Simulation summary

| formula | space group | method | formation energy [eV per atom] |
|---|---|---|---|
| Ti12AlSi3C8 | P63/mmc | r²SCAN | -0.92 |
| yttrium bismuth palladium oxide Y6Bi17PdO36 | P1 | r²SCAN | -1.82 |
| intermetallic Ca2Zn6Al | R-3m | r2SCAN+rVV10 | -0.26 |
| copper zinc indium sulfide Cu2ZnIn2S5 | Cm | r2SCAN+rVV10 | -0.69 |
| intermetallic Ca2Pt2Al | C2/c | r²SCAN | -1.09 |
| silver magnesium gallium sulfide AgMg2GaS4 | I-42m | r2SCAN+rVV10 | -1.13 |
| RbTaSBr4 | C2 | HSE06+D3 | -1.27 |
| praseodymium tantalum oxide PrTaO4 | I41/amd | r²SCAN | -3.37 |
| intermetallic Ta8Rh | I4/mmm | r²SCAN | -0.17 |
| intermetallic MnFe14Rh | Cmmm | r²SCAN | -0.01 |
| barium copper germanide BaCu9Ge4 | I4/mcm | r²SCAN | -0.16 |
| ordered ZnSe0.75S0.25 | R3m | HSE | -0.89 |
| intermetallic Lu5Pb3 | P63/mcm | r²SCAN | -0.58 |
| Zn16RuSi15O48 | P1 | r²SCAN | -2.36 |
| intermetallic Mn3Pd7 | C2/m | r²SCAN | -0.41 |
| ThCo2Ge2 | I4/mmm | r²SCAN | -0.57 |